DFT results

Formula & Symmetry & Method & Result \\
\hline
Mg$_{3}$PtO$_{2}$(BO$_{3}$)$_{2}$ & C2/m & r²SCAN & m$_{h}$* (∥ b) 1.7 m_0; m$_{h}$* along c 2.0 m_0 \\
Hf5Mn7 & P-3m1 & r²SCAN & largest local spin moment inside an integration sphere 3.25 Bohr magnetons \\
C$_{9}$H$_{27}$Ge$_{4}$ & R-3 & r2SCAN+rVV10 & density of states effective mass for electrons 1.3 m_0; effective density of states in the conduction band at 300 K 3.6e+19 cm^-3; CB1–CB2 separation 0.21 eV; m$_{h}$ 22 m_0; valence-band density-of-states effective mass 18 m_0; N$_{v}$ at 300 K 1.9e+21 cm^-3 \\
LiBa$_{2}$CuAs$_{2}$ & P-6m2 & r2SCAN+rVV10 & shortest Cu–As bond length 2.57 Å; shortest Li–As bond length 2.57 Å; shortest Ba–Cu bond length 3.41 Å \\